DFT results

| compound | symmetry | system | method | surface energy per unit area [J m⁻²] |
|---|---|---|---|---|
| Bi3SbS6 | P21/m | (001)-oriented surface | r2SCAN+rVV10 | 0.3 |